[DFT-r2SCAN] reduced-density amorphous InGaZnO4 (ρ = 4.75 g cm⁻³), Ga atom (bonded to 4 O; 3.28 Å from the defect) at an O vacancy (charge +2; the missing O was bonded to 2 In and 1 Ga; nearest metals In at 2.1 Å, In at 2.3 Å, Ga at 2.7 Å, Ga at 3.3 Å and Ga at 3.9 Å) (remark: not checked against measurements; a learned potential made the glass; without the cell's charged background, about 0.2 eV higher per unit of positive charge; with the core hole its sign may differ): Ga 1s BE shift (initial state only) vs. mean Ga BE of the defect-free film = -0.06 eV, Ga 1s binding energy shift in the initial-state approximation, relative to the same atom without the defect = 0.07 eV